Calculated properties

Calculations on AlSnS2 [I4/mcm, tetragonal] with HSE06 hybrid DFT yield a calculated Eg of 0.00 eV.
With r2SCAN meta-GGA, we obtain for Li3Np2ZrS6 [C2/m, monoclinic] a calculated Eg of 0.00 eV.